First-principles data

Crystal; Case; Functional; Remark; Result
amorphous In-Ga-Zn oxide (In:Ga:Zn = 3:1:1); "O atom (bonded to 4 In; 3.23 Å from the defect) at an O vacancy holding one H (charge -1; as H on metal; the missing O was bonded to 3 In and 1 Ga; nearest metals Ga at 1.6 Å, In at 1.8 Å, In at 2.3 Å, In at 2.7 Å and In at 3.4 Å)"; LAK on r2SCAN geometries; "such values missed their lab check; a learned potential made the glass; metals trap two of the electrons, and in HSE06 such forms are almost never as stable as charge +1"; electric quadrupole coupling constant C_Q of the O-17 nucleus 3.37 MHz
the aqueous oxidation of the Si-Si bond of Si(OH)3-Si(GeH3)3 (a cluster model of SiGe) by HO2⁻; 3 further explicit waters, etchant at 1 mol/L, multistep oxidation; ωB97M-V/SMD//B3LYP-D4; this method missed its lab check; "gas-phase electronic contribution to the activation free energy at 25 °C 7.8 kJ/mol; continuum solvation component of the Gibbs free energy barrier at 25 °C 36.0 kJ/mol; ΔZPE term of the free-energy barrier ΔG‡ at 25 °C -4.1 kJ/mol; finite-temperature enthalpy correction to the Gibbs free energy barrier (without ZPVE) at 25 °C -0.8 kJ/mol; entropy correction (-TΔS) to the Gibbs activation energy at 25 °C 2.9 kJ/mol"